Formula; Space group; Case; Functional; Remark; Result
Hf; P6_3/mmc, no. 194; solute Pd atoms; RPBE on r2SCAN geometries; the same calculation in r2SCAN missed its lab check; Q_int (equilibrium, from the most stable site) 2.31 eV
Nb2N; P-31m; Mn on N's site, the lowest of the inequivalent sites; optB86b-vdW on r2SCAN geometries; not checked against measurements; E_sol(Mn) vs. bulk Mn and N2 6.38 eV
diffusion of the pair of substitutional Cu and a vacancy on Ta sites along the (11-22) twin boundary in WC-type TaN; -; -; DFT-PBEsol; "not checked against measurements; not relaxed in its magnetic state"; "migration barrier along the easiest direction, referenced to bulk -0.61 eV; migration barrier in the easiest direction minus the bulk's, plus the segregation energy -3.68 eV"
wurtzite BeO; P63mc; Pb on Be's site; DD-RSH-CAM; -; "ZPL of the conduction-band-to-defect transition (initial charge state +1) 6.52 eV; relaxation energy for electron capture in charge state +1 1.24 eV; average vibrational quantum for electron capture by a centre of charge +1 102 meV; Huang–Rhys factor (lower bound) for electron capture in the +1 charge state 12.2; classical NMP barrier (e⁻ capture, initial charge state +1) 5.60 eV; photoluminescence peak energy for radiative recombination of a conduction-band electron with the defect in charge state +1 5.28 eV"
h-BN; -; vacancy–C complex (V_B–C_B), at the measured lattice, charge -1, spin 1/2, about Cs symmetry, nucleus: N with 2 B at 1.39 Å, with the most spin; DFT-HSE06; -; "¹⁴N A-tensor eigenvalue of smallest magnitude 81.5 MHz; ¹⁴N principal hyperfine coupling constant (middle by magnitude) 84.8 MHz; principal ¹⁴N hyperfine coupling constant of largest magnitude 151 MHz; part of the ¹⁴N hyperfine constant a_iso due to core-electron spin polarization -22.2 MHz"
the reaction Ru(cymene)(tmm)* → Ru(tmm)* + cymene* on Ru(0001) precovered with 10.1 H per nm²; -; 1.59 nm² cell, cymene: p-cymene, tmm: trimethylenemethane; rev-vdW-DF2; "the search may have missed a lower arrangement of the layer; DFT didn't follow the whole path"; "Ru–C distance in the transition state, breaking bond 2.30 Å; magnitude of the imaginary vibrational wavenumber at the saddle point, slab kept rigid 66 cm-1; net Bader charge on the adsorbate in the activated complex -0.24 e; ZPVE correction to the forward barrier height -0.09 eV"
Ti2N; P42/mnm; B trapped at a vacancy of N, B next to 6 Ti; DFT-r2SCAN; -; "lowest of the three local vibrational mode energies of B (host atoms fixed) 66 meV; second-lowest of the three local vibrational mode energies of B (host atoms fixed) 81 meV; highest vibrational mode energy ħω of B (host atoms fixed) 84 meV"
amorphous In-Zn mixed oxide with a molar In-to-Zn ratio of 2:1; -; O atom (bonded to 4 In at 2.09 to 2.28 Å), melt-quench model no. 6, without defects; LAK on r2SCAN geometries; "such values missed their lab check; a learned potential made the glass"; nuclear quadrupole coupling constant C_Q of ¹⁷O -2.30 MHz
6-layer WSe2 in AbA CaC BcB CaC AbA BcB stacking; -; stacking sequence read from the bottom up, capital letters denote anions; rev-vdW-DF2 with spin-orbit coupling; not checked against measurements; "ΔV (electrostatic potential averaged over atomic sites, layer 2 − layer 1, counted from the bottom) 61.5 mV; ΔV (electrostatic potential averaged over atomic sites, layer 3 − layer 2, counted from the bottom) 51.7 mV; ΔV (electrostatic potential averaged over atomic sites, layer 4 − layer 3, counted from the bottom) -51.5 mV; ΔV (electrostatic potential averaged over atomic sites, layer 5 − layer 4, counted from the bottom) -53.3 mV; ΔV (electrostatic potential averaged over atomic sites, layer 6 − layer 5, counted from the bottom) -61.5 mV"
amorphous In-Ga mixed oxide with a molar In-to-Ga ratio of 1:2; -; "H atom (of a hydroxyl; nearest O at 1.002 and 1.64 Å; its O has Ga at 1.90 Å (which has 4 O), Ga at 1.95 Å (5 O)) at interstitial H (charge +1; as a hydroxyl; nearest metals Ga at 2.2 Å, Ga at 2.4 Å, Ga at 2.5 Å, In at 2.9 Å and Ga at 3.3 Å)"; LAK on r2SCAN geometries; "such values missed their lab check, which had only other elements; a learned potential made the glass"; "quadrupolar coupling C_Q(²H) 0.182 MHz; η (EFG) 0.01"
monoclinic HfO2; P2_1/c, no. 14; Zr–Si complex (Zr_Hf–Si_Hf), charge -1, spin 1/2, about C1 symmetry, nucleus: Zr with 7 O at 2.09 to 2.22 Å, part of the defect, 3.33 Å from the atom with the most spin; r2SCAN on HSE06 geometries; "the isotropic part is numerically unsure by about 3 MHz; the isotropic part lacks core polarization; in a test radical the isotropic part was over 25% off the all-electron value"; isotropic hyperfine parameter a for zirconium-91 2.98 MHz
In2O3 with an amorphous structure; -; "O atom (bonded to 4 In; 3.82 Å from the defect) at interstitial H (charge -1; as a hydroxyl; nearest metals In at 2.5 Å, In at 2.7 Å, In at 2.8 Å, In at 2.9 Å and In at 2.9 Å)"; LAK on r2SCAN geometries; "such values missed their lab check; a learned potential made the glass; it may ionize in a larger cell; metals trap two of the electrons, and in HSE06 such forms are almost never as stable as charge +1; includes a lasting rearrangement of the glass"; nuclear quadrupole coupling constant C_Q of ¹⁷O 1.15 MHz
amorphous mixed oxide of indium, gallium and zinc in the atomic proportions 2:1:2; -; In atom (bonded to 5 O at 2.06 to 2.35 Å), melt-quench model no. 5, without defects; LAK on r2SCAN geometries; "such values missed their lab check, which had only other elements; a learned potential made the glass"; ¹¹⁵In quadrupole coupling C_Q (eQV_zz/h) -223 MHz
TaP; I41md; free-standing 0.57 nm thick (001) film, 4 atomic layers, unlike faces with the top one Ta-terminated, with 9 Cl atoms/nm² adsorbed in an ordered layer on the top face, 300 K, current along the less conductive in-plane <100> axis; RPBE on rescaled r2SCAN geometries; not checked against measurements; "conductance per unit width in the ballistic limit 2.78 G₀/nm; area-normalized ballistic conductance 0.375 ×10¹⁵ S/m²; ballistic conductance per unit area normalised by its bulk value 7.44; CRTA conductivity divided by the bulk value at identical τ 4.03"
Si0.5Ge0.5(100)-2×1 with one F saturating the dangling bond of each dimer atom; -; "etch step (*Si)SiF3 + *Ge-F → *Si-*Ge + SiF4(g), where the two that stay were already bonded before the step (SiF4 leaving, with a neighbour's F; once the site has reacted with 2 F2), cleaving the 2.33 Å bond of the Si initially bound to F (1.56, 1.58, 1.60 Å) and a second Si (2.33 Å), 1.22 nm² slab cell"; HSE06-D3(BJ)//r2SCAN+rVV10 with a ωB97M-V cluster correction; "r2SCAN+rVV10 missed its lab check on barriers; one random arrangement of the alloy"; E_act 0.92 eV
amorphous In-Ga oxide (In:Ga = 3:1); -; "In atom (bonded to 5 O; to 6 O without the defect; 3.20 Å from the defect) at interstitial H (charge +1; as a hydroxyl; nearest metals Ga at 2.5 Å, In at 2.5 Å, In at 2.6 Å, In at 2.6 Å and In at 3.1 Å)"; LAK on r2SCAN geometries; "such values missed their lab check, which had only other elements; a learned potential made the glass"; ¹¹⁵In quadrupole coupling C_Q (eQV_zz/h) 343 MHz
Ir(111) (clean surface); -; "N atom (bonded to 2 C and Ta; N-C 1.45 Å, N-Ta 2.08 Å) of intact adsorbed Ta(NMe2)5, surface coverage 0.98 nm⁻²"; r2SCAN ΔSCF on r2SCAN+rVV10 geometries; "not checked against measurements; partly dissociated, with a bond stretched by over 18%"; initial-state part of the N 1s shift (relative to N bonded to 2 C and Ta in gaseous Ta(NMe2)5, a mean over 5 such atoms, after adding the adsorbate-free surface's work function) 2.01 eV
third intermediate in breaking the Si-N bond of the silicon nitride model cluster SiF3-NHSiF3 with HF in water; -; "3 further explicit waters, etchant at 1 mol/L, associative path; at this point: adduct"; ωB97M-V/SMD//B3LYP-D4; -; "Wiberg bond index of the Si–N bond to the leaving group 0.37; IAO-derived charge of the silicon center 2.00 e; partial charge on the leaving nitrogen from intrinsic atomic orbital analysis -0.99 e; Wiberg bond index of the newly formed Si–O bond 0.43"
gaseous Ru(NH2)(hfac)(CO)2⁻; -; doublet, anion of: amidodicarbonyl(hexafluoroacetylacetonato)ruthenium; ωB97X-D3(BJ); -; zero-point energy 2.964 eV
bare RuO2(110); -; ordered monolayer of the thiol C4H10S (R-SH → RS* + H*, R = butyl, H* on a surface anion), 3.4 molecules per nm², 2 per cell; BEEF-vdW on rev-vdW-DF2 geometries; "not checked against measurements; r2SCAN+rVV10's magnetism here may be an artefact; without spin, though the layer may be magnetic"; energy change per molecule on reaction of the gas with the uncoated surface (negative if energy is released) -1.80 eV
A-La2O3; -; N–Ge complex (N_O–Ge_La), +2 charge state, on the oxygen site with 4 lanthanum neighbors between 2.37 and 2.45 Å; DFT-r2SCAN; such values missed their lab check, which had only other elements; "La 3d EB(defective) − EB(pristine) in the initial-state picture for an atom 4.8 Å from the defect centre 0.32 eV; La 3d EB(defective) − EB(pristine) in the initial-state picture for an atom 5.1 Å from the defect centre 0.31 eV"
hydroxylated (101) face of α-cristobalite SiO2 with 4.9 OH nm⁻² present as single silanols; -; band of the symmetric N-C stretch of CH3 bonded to N (one mode per cell) at the reacting site after the step O-Hf(C5H5)(NMe2)2* → O-HfH(C5H5)(NMe2)* + MeN=CH2 (earlier: HfCp(NMe2)3 binds at O-H and loses NMe2 as HNMe2), slab model with a cell area of 1.6 nm²; DFT-PBEsol; the product may have lower forms; mean bond length ⟨r⟩ of the stretching bonds 1.451 Å
wurtzite AlN; -; Ti–Si complex (Ti_Al–Si_Al), 0 charge state, S = 1, near-C1 symmetry; DD-PBE0 on HSE06 geometries; -; "net spin magnetization summed over all Al sites 0.16 electrons; net spin magnetization summed over all N sites 0.24 electrons; net spin magnetization summed over all Si sites 0.01 electrons; net spin magnetization summed over all Ti sites 1.59 electrons"
baddeleyite (ZrO2); -; Ta–Sr complex (Ta_Zr–Sr_Zr), charge -2, spin 1/2, about C1 symmetry, nucleus: Zr with 7 O at 2.06 to 2.27 Å, 3.42 Å from the atom with the most spin; PBEsol on HSE06 geometries; "hardly checked against measurements for such a metal; the isotropic part lacks core polarization"; anisotropic component (A∥ − A_iso)/2 of the ⁹¹Zr hyperfine tensor 0.73 MHz
bimolecular gas-phase abstraction step SiH3 + IrCl(CO)3 → SiH3Cl + Ir(CO)3; -; -; transition-state theory with Eckart tunneling on PW6B95-D3(BJ)//ωB97X-D3(BJ); "not checked against measurements; in ωB97M-V at 300 °C it's limited by collisions, so only an upper bound; overstated, as the saddle lies below the reactants; strong spin-orbit coupling is left out"; "log10 of the high-pressure-limit rate constant (cm³ molecule⁻¹ s⁻¹) at 100 °C -9.4; log10 of the high-pressure-limit rate constant (cm³ molecule⁻¹ s⁻¹) at 200 °C -9.3; log10 of the high-pressure-limit rate constant (cm³ molecule⁻¹ s⁻¹) at 300 °C -9.4; log10 of the high-pressure-limit rate constant (cm³ molecule⁻¹ s⁻¹) at 400 °C -9.6"
N-decorated regular Si-Si bond near the SiO2/Si(001) interface; -; within non-crystalline SiO2, 0.2 Å from interface no. 2; HISS; "one site in one model; its rebonding leaves an atom further out short of a bond; not checked against measurements"; binding energy relative to an isolated N atom with the Fermi level at the Si conduction band minimum (positive = bound) 4.94 eV
α-Al2O3(0001) (initially bare) modified by replacing O with 2 Cl, 2.9 nm⁻²; -; recoil ejection of AlCl from the surface, kick along the outward normal to the group fragment of 1 Al and 1 Cl as a whole with ligands that it shared with its neighbours, which has 3 Al-O and 1 Cl-Al bonds to the surface and whose Al lies 2.31 Å below the highest atom, 1.37 nm² cell at 0 K; DFT-r2SCAN; -; "⟨d(Al-O)⟩ to the surface before the kick 1.77 Å; length of the Cl-Al bond anchoring it to the surface prior to recoil 2.54 Å; Al–Cl distance inside the group before the recoil kick 2.19 Å; sum of Bader charges over the group's atoms prior to recoil 1.66 e; Bader effective charge of the struck aluminum atom before momentum transfer 2.46 e; average net atomic charge (Bader) per Al atom bonded to it before the recoil is applied 2.44 e"
the aqueous cleavage of the Si-O bond of SiF3-OSiH3 (a cluster model of SiO2) by water; -; 2 further explicit waters, in pure water, associative path; PBE0-D3(BJ)/SMD//B3LYP-D4; "this method missed its lab check; the change with temperature is unreliable"; "common logarithm of the transition-state theory (TST) rate per bond per second in pure water at 80 °C 6.3; common logarithm of the transition-state theory (TST) rate per bond per second in pure water at 160 °C 5.9"
F out-diffusion at the Al-terminated (110) face of γ-TiAl; -; indices of the four-atom cell, the most weakly bound atom of an adsorbed layer of 10.2 F atoms/nm² (7 per cell), with the others left on the surface, from its most stable site up to 2.15 Å deep to that on the surface; BEEF-vdW on rescaled rev-vdW-DF2 geometries; "not checked against measurements; metastable, as a structure with another adatom moved lies lower; a lower route may have been missed; not the effective barrier, as the route passes a lower minimum that would trap the atom"; transition-state energy relative to the initial state, excluding zero-point energy 0.04 eV
atomic N adsorbed on diamond(111), with one H on each top C atom; -; coverage of 1.14 nm⁻²; HSE06-D3//r2SCAN+rVV10; "not checked against measurements; at best metastable, as a reacted form is lower in r2SCAN+rVV10"; "E_ads (negative for stable adsorption) -0.08 eV; E_ads (vs. ½ N2) 4.83 eV"
monoclinic As2Se3; -; Sc substituting for As, 3-fold Se-coordinated 4e site, d_avg = 2.42 Å, each μ fixed at its elemental-phase value; DFT-HSE06; "a hybrid suits this metal reservoir poorly; not checked against measurements"; "formation energy with the Fermi level at midgap -3.31 eV; equilibrium charge state for a mid-gap Fermi level 0.00 e; formation energy in the +2 charge state with the Fermi level at the valence band maximum -3.84 eV; formation energy in the 0 charge state with the Fermi level at the valence band maximum -3.31 eV; formation energy in the -1 charge state with the Fermi level at the valence band maximum -1.43 eV"
Si(100)-(2×1):H with one H bonded to each Si of every dimer; -; "band of the skeletal bend at CH bonded to two C and Hf (mixed with the bend of CH bonded to two C and Hf; the highest in wavenumber of 3 such; 2 modes per cell) at the reacting site after the step Si-H* + Hf(MeCp)2Me(OMe) → Si-Hf(MeCp)2(OMe)* + CH4, slab model with a cell area of 1.2 nm²"; DFT-PBEsol; the product may have lower forms; ω_harm (intensity-weighted mean) 832 cm-1